Calculated properties

PbSb2O6-type SrSb2O6 (space group P-31m) by DFT (r2SCAN) → separation between the STH level and the top of the valence band 2.09 eV, EST(h⁺) 0.81 eV
stannite-type Cu2ZnSiTe4 by r²SCAN+rVV10 → modulus of rigidity (G) 28 GPa, elastic modulus 73 GPa
hexagonal gallium nitride by hybrid DFT (HSE06) → calculated band gap 3.20 eV; vs measured: band gap 3.39 eV (2H, 300 K)
Cu3InSb2 (space group Cmcm) by r²SCAN+rVV10 → mass density 8.15 g/cc, energy above the convex hull of competing phases 59 meV atom⁻¹, energy of cohesion 3.45 eV atom⁻¹, density of states at the Fermi level 0.29 per eV per atom
Mg3In (space group R-3m) by r²SCAN+rVV10 → modulus of rigidity (G) 21 GPa, elastic modulus 55 GPa
ordered Ag2Mg0.875Hg0.125GeO4 (space group I-4) by DFT (r2SCAN) → volume per atom 13.9 Å3/atom
SrMg2Bi2 (space group P-3m1) by G0W0 from r²SCAN (with r²SCAN's spin-orbit coupling added) → calculated G0W0+SOC direct band gap 0.83 eV, calculated G0W0+SOC direct–fundamental gap difference 0.00 eV
Y4Fe3Al16 (space group Pm), neutral Fe vacancy by DFT (r2SCAN) → vacancy-induced change in total magnetic moment 2.07 Bohr magnetons